Simulation summary

compound; case; theory; remark; result
film of bismuth telluride (0001) on beryllium selenide (110); -; r²SCAN+rVV10; -; "interfacial work of separation 0.23 J m-2; minimum interfacial distance 3.74 Å; dipole potential step across the interface -0.06 eV"
F-43m InP(110) on I-42d CdSnP2(110); -; r²SCAN+rVV10 with dielectric-dependent hybrid r²SCAN band edges; not checked against measurements; "valence band offset of InP with respect to CdSnP2 -0.07 eV; conduction band offset of InP with respect to CdSnP2 0.18 eV"
O-terminated diamond(100) covered by NbSn2; -; r2SCAN meta-GGA; -; interfacial energy σ -1.95 J m-2
H as an interstitial at the interface of β-Si3N4 on Si(111); 1.95×10¹⁴ per cm²; r2SCAN meta-GGA; "an idealized interface; this method failed its lab check"; "dopant segregation energy (interface minus Si bulk) -1.75 eV; electron potential energy step due to the dopant, Si3N4 side minus Si side -0.10 eV"
film of TaRuSb(110) on platinum dioxide (010); -; r²SCAN+rVV10; -; "interfacial work of separation 3.79 J m-2; minimum interfacial distance 1.93 Å; dipole potential step across the interface -2.68 eV"
film of scandium dodecaboride (111) on beryllium(0001); -; r²SCAN+rVV10; -; "interfacial work of separation 3.85 J m-2; minimum interfacial distance 1.85 Å; contact potential difference (CPD) 0.13 eV"
film of AuZn(110) on iridium triarsenide (110); -; r²SCAN+rVV10; this method failed a lab check: work of separation; interfacial work of separation 1.71 J m-2
ZrVSi on Ge(110); -; r²SCAN with HSE06 band edges; this method failed its lab check; "n-SBH 0.49 eV; p-SBH 0.16 eV"
nickel monoaluminide (110)/wurtzite-structured aluminum nitride (11−20); -; r²SCAN+rVV10; this method failed its lab check; "interfacial work of separation 2.18 J m-2; adhesion work (no more than twice the surface energy of the metal) 2.18 J m-2; wetting angle 85 °"
film of palladium silicide (10-10) on InGaSb2(100) [zincblende (110)]; -; r²SCAN+rVV10; this method failed a lab check: work of separation; interfacial work of separation 1.55 J m-2
cubic tantalum nitride (100)/PtGeSe(010) contact; -; r²SCAN+rVV10 with HSE06 band edges; this method failed a lab check: a barrier's change between two metals on one substrate; "n-SBH 0.44 eV; p-SBH 0.46 eV"
nickel monoaluminide (110)/γ-LiAlO2-structured lithium aluminate (100); -; r²SCAN+rVV10; this method failed a lab check: a work of adhesion's change between two substrates; wetting angle 138 °